Simulation summary

| Crystal | Case | Theory | Mass density [g/cm³] | Average nearest-neighbor distance ⟨d_NN⟩ [Å] | Shortest Ba–X distance (X in the first shell) [Å] | Distance from Ba to its farthest first-shell neighbor [Å] | ε_⊥ (normal to the (001) plane) [%] | measured |
|---|---|---|---|---|---|---|---|---|
| bcc Ba | biaxial ε_∥ = -1.5%, (001) plane | r²SCAN | 3.555 | 4.369 | 4.369 | 4.369 | 1.506 | unstrained Ba (Im-3m): density = 3.65 g/cm³ (293 K) |